Within HSE06, a slab model of the (10$\bar{1}$0) surface of Al$_2$In$_3$Ti$_3$ (ca. 13 Å thick, in the ordered crystal's own setting, outermost Al sites occupied by Rh) is found to have a calculated energy gap of 0.00 eV.

Within HSE06, the rutile tin dioxide (101) surface (13.3 Å thick layer) is found to have a calculated energy gap of 2.33 eV. Experimentally, SnO2 (P42/mnm) has a band gap of 3.7 eV (n-type).

Within HSE06, ScBaTe$_3$ [C2/m] is found to have a calculated energy gap of 1.50 eV.

Ni$_2$PdB [Cmcm] was studied in HSE03, where its calculated energy gap equals 0.00 eV.